First-principles data

r²SCAN run on LaCuGa₂Al in Imm2, in the LaPtGa₂Al lattice finished: resistivity ρ at 300 K = 19.9 micro-ohm cm
LDA run on In₂BP₃ in I-4m2 finished: formation enthalpy = 0.03 eV atom⁻¹
PBEsol run on ordered Cd₀.₆₂₅Hg₀.₃₇₅S in P3m1, (0001)-plane biaxial strain: -1% (remark: without LO-TO splitting) finished: highest phonon wavenumber at q = 0 (without LO–TO splitting) = 297 1/cm
PBEsol run on Li2AlCoO4 in P2/m finished: bulk modulus B0 = 152 GPa
PBEsol run on FrTl₂NbS₄ in I-42m, under uniaxial strain of +1.6% in the [110] direction finished: static dielectric constant κ = 15.2
rev-vdW-DF2 run on ordered BaTe₀.₂Se₀.₈ in Immm finished: calculated smallest valence-to-conduction band gap at the same k-point = 1.778 eV
PBEsol run on Y2Si3Ge in C2221 finished: average DOS within approximately ±0.4 eV of the Fermi level = 0.384 states/eV per atom, Hill shear modulus = 31.85 GPa, E_VRH = 85.24 GPa, largest normal-mode wavenumber at the simulation cell's Brillouin-zone center = 437.1 1/cm, energy relative to the composition-weighted average of YSi₂ and YGe₂ in their I41/amd forms = 15.34 meV atom⁻¹, Poisson's ratio from the Hill-averaged bulk and shear moduli = 0.338
B3LYP run on CuC2N3 in Cmcm, +2% biaxial strain in the (001) plane, other dimensions held finished: calculated energy band gap = 4.30 eV
LDA run on GaN, (11-20)-plane biaxial strain: +3%, cell clamped out of plane finished: strain energy = 28.43 meV atom⁻¹, half-trace of the in-plane stress tensor (compression negative) = 12.70 GPa
r²SCAN run on Sr₂GeO₄ in I4/mmm, (001)-plane biaxial strain: +1.5% finished: calculated energy band gap = 3.30 eV
PET-OMAD-S (machine-learned potential) run on Mg₂PtAg in P4/mmm finished: bulk modulus B0 = 87 GPa
HISS run on Ti3WRu2 in P4/mmm finished: volume = 14.7 A^3/atom
r2SCAN+SOC run on TaSi in Pnma, -0.5% uniaxial strain along [001] finished: volume = 15.1 A^3/atom
HSE06 run on Hf₃NbC₄ in Pm-3m, in the Hf₃ZrC₄ lattice finished: average DOS within approximately ±0.2 eV of the Fermi level = 0.155 states/eV per atom
r2SCAN+SOC run on Ca₄AuCu in I422 finished: average DOS within approximately ±0.2 eV of the Fermi level = 0.677 states/eV per atom
r²SCAN run on Hf2TiSb in P4/mmm finished: average DOS within approximately ±0.2 eV of the Fermi level = 0.736 states/eV per atom, average Fermi velocity = 3.276 10⁵ m/s, DOS spin polarization near EF = 1.48 %, largest atomic spin magnetic moment = 1.111 μ_B, isotropically averaged Drude plasma energy = 3.550 eV, Drude plasma frequency for light polarized in the basal plane = 3.065 eV